| compound | space group | method | result |
|---|---|---|---|
| Rb2AcPuTe4 | P2/m | r²SCAN+rVV10 | average volume per atom 40.8 Å³ per atom |
| C20H13N3S | P-1 | r²SCAN+rVV10 | VB1–VB2 splitting 0.01 eV |
| Y5Rh2Cu | I4/mcm, tetragonal | DFT-r2SCAN | intensity reflection coefficient at 450 nm 51 %; intensity reflection coefficient at 550 nm 54 %; intensity reflection coefficient at 633 nm 55 %; intensity reflection coefficient at 650 nm 55 % |
| CaPdIrO6 | P-31c | DFT-HSE06 | calculated energy band gap 1.92 eV |